We ran rev-vdW-DF2 on BHCl/Mo(321) (remark: some starts fell apart, so it may be short-lived) and found that its shortest B–Mo bond length between adsorbate and surface is 2.23 angstrom, its shortest H–Mo bond length between adsorbate and surface is 1.91 angstrom, its shortest Cl–Mo bond length between adsorbate and surface is 2.57 angstrom, its boron–hydrogen bond length in the adsorbate is 1.31 angstrom and its boron–chlorine bond length in the adsorbate is 2.08 angstrom.